{"formula": "Si(100)-(2×1), with one H on each dimer atom", "case": "reaction Si-H* + InMe2(dmp) → Si-InMe(dmp)* + CH4 (ligand exchange on a hydrogen-ended surface; dmp = 3-dimethylaminopropyl), 1.18 nm² cell", "xc": "r²SCAN+rVV10", "change in the supercell dipole moment along the outward surface normal from the pre-reaction surface to the TS [e Å]": 0.96, "Hirshfeld partial charge of the reacting Si at the TS [e]": -0.02, "Hirshfeld partial charge of the reacting H at the TS [e]": -0.02, "Hirshfeld partial charge of the reacting In at the TS [e]": 0.47, "Hirshfeld partial charge of the reacting C at the TS [e]": -0.21, "net change over the step in the simulation cell's out-of-plane dipole (positive outwards, initial surface to final surface, any gas-phase product removed) [e Å]": 0.58}
{"formula": "fluorine-terminated germanium (111) with one Ge-F bond per top-layer atom", "case": "etch step H(g) → H (on the site's neighbour Ge), with the surface's Ge-Ge parted (the first reaction of H• near the Ge-Ge back bond of (*Ge)3GeF), computational cell spanning 1.25 nm² in the surface plane", "xc": "r²SCAN+rVV10", "remark": "a state is metallic, and so sensitive to the k-mesh", "change in outward dipole moment per cell from the initial surface to the adsorbed products [e Å]": 0.14}
{"formula": "Si0.5Ge0.5(100) with coadsorbed OH (on every dimer Si) and H (on every dimer Ge) in an alternating-side pattern along the row", "case": "etch step (*Ge)2(*GeH)Si(OH) + H2O(g) + H2O(g) → (*Ge)(*GeH)Si(OH)2 + *GeH + H2O(g) (H2O breaking the Si-Ge back bond, with a second H2O as the proton's relay), at the silicon atom that originally has one 1.66 Å Si-O bond and 2.39, 2.39 and 2.46 Å Si-Ge bonds, losing the 2.39 Å bond, 1.22 nm² per cell", "xc": "r²SCAN+rVV10", "remark": "one random arrangement of the alloy", "Δμz per cell (TS − initial surface, z pointing out of the surface) [e Å]": 0.37, "Hirshfeld charge of the reacting Ge in the TS [e]": -0.08, "Hirshfeld charge of the reacting Si in the TS [e]": 0.29, "change in perpendicular dipole moment per cell from the starting surface to the end of the step (positive towards the vacuum, any evolved gas removed) [e Å]": 0.07}
{"formula": "β-Si3N4(0001) with 6.0 NH2 and 6.0 NH per nm²", "case": "reaction N-SiHCl2* + H → N-SiCl2* + H2 (hydrogen abstraction by a radical; following N-H* + SiHCl3 → N-SiHCl2* + HCl; the grafted Si is bonded to one NH of the surface), 1.50 nm² cell", "xc": "r²SCAN+rVV10", "net change over the step in the simulation cell's out-of-plane dipole (positive outwards, initial surface to final surface, any gas-phase product removed) [e Å]": -0.05}